crystal  space group  system  theory  remark  result
LiZn2GaPb  I-4m2  on the lattice of LiZn2GaAl  HISS  -  near-Fermi-level density of states (DOS, window half-width ≈ 0.2 eV) 0.149 states/eV per atom
Ca2ZnO2ClBr  I4mm  -  GAM  -  volume per atom 19.3 Å³/atom
A15 Nb3Ir  -  +1% biaxial strain in the (001) plane, other dimensions held  MACE-MPA-0 (machine-learned potential)  without LO-TO splitting  ω_max(Γ) 228 cm^-1
Nb6CN2  P-31m  -  r2SCAN meta-GGA  -  volume per atom 13.7 Å³/atom